First-principles data

Compound	Space group	System	Theory	Remark	Result
MgPdGa	P-6m2	neutral gallium-on-palladium antisite defect, 36-atom cell	r2SCAN+SOC	-	density of electronic states g(E) within roughly 0.4 eV on either side of the Fermi level 0.312 states/eV per atom
ScZrN2	R-3m	-	r2SCAN+SOC	-	density of electronic states g(E) within roughly 0.2 eV on either side of the Fermi level 0.241 states/eV per atom; mean magnitude of the group velocity on the Fermi surface 8.175 10⁵ m/s
La4Ge3	I-43d	neutral lanthanum vacancy defect, 28-atom cell, Ge-rich	SevenNet-0 (machine-learned potential)	-	E_f 0.5 eV
ThTa2O7	C2/m	nitrogen-on-oxygen substitution (site 1 of 7), 1 in 28	r2SCAN+rVV10	doubtful: it includes the strain energy of another functional's geometry	energy of substitution 5.2 eV